Within r2SCAN, tetragonal Cl4Np (space group I41/amd) is found to have a maximum local magnetic moment of 2.88 μB, a spontaneous magnetization of 0.27 T and an energy change from FM to the most stable non-FM ordering of 1 meV per magnetic atom.

Within r2SCAN, tetragonal Cu2FeSe4Si (space group I-42m) is found to have a maximum local magnetic moment of 3.28 μB, a spontaneous magnetization of 0.00 T and an energy change from FM to the most stable non-FM ordering of -15 meV per magnetic atom.

orthorhombic NiSi3U2 (space group Fmmm) was studied in r2SCAN (remark: the magnetic order is undecided), where its maximum local magnetic moment equals 2.33 μB, its spontaneous magnetization equals 0.27 T, its absolute spin polarisation at the Fermi level equals 5 % and its energy change from FM to the most stable non-FM ordering equals -27 meV per magnetic atom.

orthorhombic B2MnO4 (space group Pbcn) was studied in r2SCAN+U, where its maximum local magnetic moment equals 4.19 μB, its spontaneous magnetization equals 0.00 T and its energy change from FM to the most stable non-FM ordering equals -1 meV per magnetic atom.

Within r2SCAN, hexagonal Al2Ge4Mn6Sc (space group P6/mmm) is found to have a maximum local magnetic moment of 3.11 μB, a spontaneous magnetization of 0.00 T, an absolute spin polarisation at the Fermi level of 0.0 % and an energy change from FM to the most stable non-FM ordering of -4.8 meV per magnetic atom.

Within r2SCAN+U, beta-C2NiO4 is found to have a maximum local magnetic moment of 1.70 μB, a spontaneous magnetization of 0.00 T and an energy change from FM to the most stable non-FM ordering of -18 meV per magnetic atom.

Sc3TiCo2 (space group Fd-3m) was studied in r2SCAN, where its maximum local magnetic moment equals 0.85 μB, its spontaneous magnetization equals 0.00 T and its absolute spin polarisation at the Fermi level equals 0.0 %.

Within PBE, MnVO4 (space group P21/m) is found to have a maximum local magnetic moment of 3.05 μB, a spontaneous magnetization of 0.00 T and an energy change from FM to the most stable non-FM ordering of -30 meV per magnetic atom.

Within r2SCAN, monoclinic MnS7Y4 (space group Cm) is found to have a maximum local magnetic moment of 4.35 μB, a spontaneous magnetization of 0.00 T and an energy change from FM to the most stable non-FM ordering of -8 meV per magnetic atom.

tetragonal IrMn2 (space group I41/amd) was studied in r2SCAN, where its maximum local magnetic moment equals 3.63 μB, its spontaneous magnetization equals 0.00 T, its absolute spin polarisation at the Fermi level equals 0.0 % and its energy change from FM to the most stable non-FM ordering equals -421 meV per magnetic atom.

monoclinic BaFeSi (space group P21/m) was studied in r2SCAN, where its maximum local magnetic moment equals 2.48 μB, its spontaneous magnetization equals 0.00 T, its absolute spin polarisation at the Fermi level equals 0.0 % and its energy change from FM to the most stable non-FM ordering equals -56 meV per magnetic atom.

orthorhombic CsF4V (space group Pmmn) was studied in r2SCAN+U (remark: the magnetic order is undecided), where its maximum local magnetic moment equals 1.50 μB, its spontaneous magnetization equals 0.00 T and its energy change from FM to the most stable non-FM ordering equals -2 meV per magnetic atom.

Within r2SCAN+U, orthorhombic Dy2MnO7Sb (space group Imma) (remark: 4f moments left out; the magnetic order is undecided) is found to have a maximum local magnetic moment of 3.42 μB, a spontaneous magnetization of 0.00 T and an energy change from FM to the most stable non-FM ordering of -1 meV per magnetic atom.

tetragonal CoNi9Sn8Ti8 (space group P-42m) was studied in r2SCAN, where its maximum local magnetic moment equals 1.63 μB, its spontaneous magnetization equals 0.00 T, its absolute spin polarisation at the Fermi level equals 0.0 % and its energy change from FM to the most stable non-FM ordering equals -6 meV per magnetic atom.

Within PBE, tetragonal GaHMn3 (space group P4mm) is found to have a maximum local magnetic moment of 2.10 μB, a spontaneous magnetization of 0.00 T, an absolute spin polarisation at the Fermi level of 0.0 % and an energy change from FM to the most stable non-FM ordering of -41 meV per magnetic atom.

Within r2SCAN+U, Fe5(OH)2F8 (space group Cm) (remark: the magnetic order is undecided) is found to have a maximum local magnetic moment of 3.50 μB, a spontaneous magnetization of 0.00 T and an energy change from FM to the most stable non-FM ordering of -11 meV per magnetic atom.

triclinic F13Mn4 (space group P1) was studied in r2SCAN+rVV10, where its maximum local magnetic moment equals 3.45 μB, its spontaneous magnetization equals 0.88 T and its energy change from FM to the most stable non-FM ordering equals 3 meV per magnetic atom.

Within r2SCAN+rVV10, rhombohedral CoMnS2 (space group R3m) is found to have a maximum local magnetic moment of 3.78 μB and a spontaneous magnetization of 0.00 T.

Within r2SCAN, tetragonal CeGeTi (space group I4/mmm) is found to have a maximum local magnetic moment of 1.16 μB, a spontaneous magnetization of 0.51 T, an absolute spin polarisation at the Fermi level of 66 % and an energy change from FM to the most stable non-FM ordering of 43 meV per magnetic atom.

Within r2SCAN, tetragonal FeK2O5Rb (space group I4/mcm) is found to have a maximum local magnetic moment of 1.28 μB, a spontaneous magnetization of 0.07 T and an energy change from FM to the most stable non-FM ordering of -8 meV per magnetic atom.

Within PBE, orthorhombic Co3Mn3NiSn (space group Pmm2) is found to have a maximum local magnetic moment of 3.29 μB, a spontaneous magnetization of 1.59 T, an absolute spin polarisation at the Fermi level of 83 % and an energy change from FM to the most stable non-FM ordering of 82 meV per magnetic atom.

Within r2SCAN+U+rVV10, KVWCl6 (space group R3) is found to have a maximum local magnetic moment of 2.46 μB, a spontaneous magnetization of 0.00 T and an energy change from FM to the most stable non-FM ordering of -20 meV per magnetic atom.

cubic Ni6PbY12 (space group Im-3) was studied in r2SCAN, where its maximum local magnetic moment equals 0.09 μB, its spontaneous magnetization equals 0.05 T, its absolute spin polarisation at the Fermi level equals 15 % and its energy change from FM to the most stable non-FM ordering equals 7 meV per magnetic atom.

Within PBE+U, tetragonal Ba2O4V (space group I4/mmm) is found to have a maximum local magnetic moment of 0.78 μB, a spontaneous magnetization of 0.00 T and an energy change from FM to the most stable non-FM ordering of -49 meV per magnetic atom.

cubic AlCo6Lu6Ni16 (space group Fm-3m) was studied in PBEsol, where its maximum local magnetic moment equals 1.30 μB, its spontaneous magnetization equals 0.32 T, its absolute spin polarisation at the Fermi level equals 59 % and its energy change from FM to the most stable non-FM ordering equals 21 meV per magnetic atom.

Within r2SCAN+U, KNiO2 (space group Pmmn) is found to have a maximum local magnetic moment of 1.78 μB, a spontaneous magnetization of 0.00 T and an energy change from FM to the most stable non-FM ordering of -128.7 meV per magnetic atom.

cubic Os3SiV4 (space group Im-3m) was studied in r2SCAN, where its maximum local magnetic moment equals 1.14 μB, its spontaneous magnetization equals 0.53 T, its absolute spin polarisation at the Fermi level equals 35 % and its energy change from FM to the most stable non-FM ordering equals 51 meV per magnetic atom.

Within r2SCAN+U, rhombohedral Cl6IrV (space group R-3) is found to have a maximum local magnetic moment of 1.78 μB, a spontaneous magnetization of 0.00 T and an energy change from FM to the most stable non-FM ordering of -1.2 meV per magnetic atom.

NiRhO4 (space group P2/m) was studied in r2SCAN, where its maximum local magnetic moment equals 0.51 μB, its spontaneous magnetization equals 0.00 T, its absolute spin polarisation at the Fermi level equals 0.0 % and its energy change from FM to the most stable non-FM ordering equals -13 meV per magnetic atom.

Within r2SCAN, trigonal Ca2Cl3MnP (space group P3m1) is found to have a maximum local magnetic moment of 3.87 μB, a spontaneous magnetization of 0.00 T and an energy change from FM to the most stable non-FM ordering of -388 meV per magnetic atom.

tetragonal As2BaMnPd (space group P4/mmm) was studied in r2SCAN, where its maximum local magnetic moment equals 3.99 μB, its spontaneous magnetization equals 0.00 T, its absolute spin polarisation at the Fermi level equals 0.0 % and its energy change from FM to the most stable non-FM ordering equals -392 meV per magnetic atom.

orthorhombic BFe2O4 (space group Pnma) was studied in r2SCAN, where its maximum local magnetic moment equals 3.67 μB, its spontaneous magnetization equals 0.00 T, its absolute spin polarisation at the Fermi level equals 0.0 % and its energy change from FM to the most stable non-FM ordering equals -83 meV per magnetic atom.